formula, space group, case, method, result
MoO(PO4), Cc, -, r2SCAN+U and HSE06, elastic constant (C46) -1.7 GPa
CsPrZnTe₃, "Cmcm, No. 63", 300 K, r2SCAN+rVV10, median free path (heat carriers) 12 nm; median speed (heat carriers) 1.3 km/s; median lifetime (heat carriers) 9.3 ps